HfTiPd2 [P21/m, No. 11] | r2SCAN | calculated SOC-corrected band gap: 0.00 eV
MnSb [Pmma] | r2SCAN | elastic stiffness constant C44: 26.3 GPa | elastic stiffness constant C55: 22.8 GPa | elastic stiffness constant C66: 32.0 GPa
K2TlUBr8 [P2/m] | r²SCAN+U | hole effective mass along the b axis: 1.1 m0 | m_h* at 5° from [101]: 7.1 m0
Na5NiO2S [P4/mmm, No. 123] | r²SCAN shifted to the HSE06 gap | refractive index at 589 nm (E ⊥ c): 1.83 | refractive index along the c axis at 589 nm: 1.80
ScAl2CON [R-3m] | HSE06 | calculated E_g: 1.09 eV
RbK(N3)2 [I422, No. 97] | r²SCAN + spin-orbit coupling | spin-orbit-induced spin splitting in the valence band: 0.00 meV | energy separation of the spin-split conduction bands: 0.00 meV
Rb3Rh2O6 [R-3, No. 148] | HSE06 | maximum magnitude of the atomic-sphere moment μ(Rh): 0.85 μ_B | maximum magnitude of the atomic-sphere moment μ(O): 0.20 μ_B
LiScPtIn [F-43m] | r2SCAN | number of 5p electrons per indium atom in filled states: 2.8 | occupied In 5p band centre relative to E_F: -2.37 eV
YBi2O4Se [P4/mmm, No. 123] | r2SCAN | average QTAIM charge of Y: 2.28 e | average QTAIM charge of Bi: 1.83 e | average QTAIM charge of O: -1.31 e | average QTAIM charge of Se: -0.72 e
YMg6Hf [Cmmm, No. 65] | r2SCAN | interband imaginary permittivity ε″ at 0.5 eV: 72 | interband imaginary permittivity ε″ at 0.75 eV: 42 | interband imaginary permittivity ε″ at 1 eV: 24 | interband imaginary permittivity ε″ at 1.25 eV: 22 | interband imaginary permittivity ε″ at 1.5 eV: 23 | interband imaginary permittivity ε″ at 2 eV: 18
CsTiP2O7 [P21/c] | r²SCAN+U | modulus of rigidity: 37.9 GPa | elastic modulus (E): 93.4 GPa | Poisson's ratio σ: 0.23 | mass density: 3.63 g/cm³ | bulk modulus −V(∂P/∂V): 57.7 GPa | A_U: 0.60
BaPtIn5 [P4/mmm] | r2SCAN | calculated SOC-corrected band gap: 0.00 eV